rev-vdW-DF2 gives an ordered monolayer of the phosphonic acid C8H19O3P (R-PO(OH)2 → RPO3* + H2, R = octyl) on adsorbate-free Cu(111) surface (3.64 molecules per nm², 1 per cell) (remark: this kind of calculation missed its lab check; such changes were mostly too negative) a change in work function on coating of -0.75 eV.